Calculated properties

crystal & symmetry & case & functional & remark & surface energy [J/m2] & measured \\
\hline
monoclinic cobalt diantimonide & - & (001) face, film 5.8 angstroms in thickness & DFT (PBEsol) & - & 0.9 & - \\
ZnCuNiTi & P4mm, No. 99 & (110) face, film 6.5 angstroms in thickness & r²SCAN+rVV10 & doubtful: it includes the strain energy of another functional's geometry & 1.8 & - \\
silicon(IV) oxide & P2$_1$, No. 4 & (100) face, film 4.4 angstroms in thickness & non-SCC DFTB (tight binding) & - & 0.7 & SiO2 (phase not stated): mean surface energy = 0.287 J/m² \\
orthorhombic caesium lead bromide & - & (010) face, film 6.8 angstroms in thickness & PET-MAD-S 1.6 (machine-learned potential) & - & 0.2 & - \\
Ta$_2$ZrSi$_6$ & C222, No. 21 & (001) face, film 13.4 angstroms in thickness & DFT (PBE) & - & 2.3 & - \\
Mo$_2$CSi & Pmn2$_1$, No. 31 & (100) face, film 7.5 angstroms in thickness & DFT (PBEsol) & - & 2.9 & - \\
Ga$_5$PAs$_4$ & R3m, No. 160 & (11$\bar{2}$0) face, film 7.9 angstroms in thickness & DFT-LDA & doubtful: it includes the strain energy of another functional's geometry & 0.8 & - \\
Rh$_5$Ir & C2/m, No. 12 & (100) face, film 19.9 angstroms in thickness & MACE-MPA-0 (machine-learned potential) & - & 2.0 & - \\
NiVP & F$\bar{4}$3m, No. 216 & (110) face, film 5.7 angstroms in thickness & DFT (PBEsol) & - & 1.6 & - \\
aluminium & - & (001) face, film 10.0 angstroms in thickness & r²SCAN+D3(BJ) & - & 1.4 & Al (Fm-3m): mean surface energy = 1.14 J/m² (at 23-32% of melting temperature, possibly oxidized surface, void annealing) \\
Mo$_3$W$_4$ & I4/mmm, No. 139 & (001) face, film 11.0 angstroms in thickness & MACE-MPA-0 (machine-learned potential) & - & 4.0 & - \\
AlGa$_2$In$_2$As$_5$ & R3m, No. 160 & (11$\bar{2}$0) face, film 4.1 angstroms in thickness & DFT (PBEsol) & - & 0.5 & - \\
Na2HgSn & F-43m & (110) surface, 5.1 Å film & DFT (PBE) & doubtful: it includes the strain energy of another functional's geometry & 0.3 & - \\
V$_2$Nb$_5$ & C2/m, No. 12 & (100) face, film 9.3 angstroms in thickness & DFT (PBEsol) & - & 2.5 & - \\
Cu$_2$NiCo$_3$ & C2/m, No. 12 & (100) face, film 4.1 angstroms in thickness & EAM (force field) & - & 1.8 & - \\
SrFe2As2 & I4/mmm & (101) surface, 3.7 Å film & r2SCAN meta-GGA & doubtful: it includes the strain energy of another functional's geometry & 1.2 & - \\
VTiO$_4$ & I$\bar{4}$m2, No. 119 & (100) face, film 7.5 angstroms in thickness & PET-OMat-S (machine-learned potential) & - & 0.5 & - \\
ZnMg$_3$O$_4$ & I4/mmm, No. 139 & (100) face, film 6.4 angstroms in thickness & DFT-LDA & doubtful: it includes the strain energy of another functional's geometry & 1.4 & - \\
WC-type niobium(III) nitride & - & (11$\bar{2}$0) face, film 4.4 angstroms in thickness & DFT (PBE) & - & 2.9 & - \\
ZnMgO$_2$ & Ama2, No. 40 & (100) face, film 4.9 angstroms in thickness & MACE-MPA-0 (machine-learned potential) & - & 1.3 & - \\
zinc tin trioxide & C2/m, No. 12 & (001) face, film 11.8 angstroms in thickness & DFT (PBE) & - & 0.6 & - \\
CdAs & Pbca & (001) surface, 8.2 Å film & r2SCAN meta-GGA & doubtful: it includes the strain energy of another functional's geometry & 0.4 & - \\
B20 nickel monosilicide & - & (110) face, film 9.5 angstroms in thickness & DFT (PBEsol) & - & 1.3 & - \\
SnSiO$_4$ & I$\bar{4}$, No. 82 & (100) face, film 5.3 angstroms in thickness & PET-OMAD-S (machine-learned potential) & - & 0.6 & - \\